DFT results

| Compound | Space group | Theory | Remark | Formation energy referenced to the I$\bar{4}$2m phases of FrTl$_{2}$NbS$_{4}$ and FrTl$_{2}$NbSe$_{4}$ [meV per atom] |
|---|---|---|---|---|
| FrTl$_{2}$NbSe$_{3}$S | #8 | hybrid DFT (HSE06) | doubtful: it includes the strain energy of another functional's geometry | -3.421 |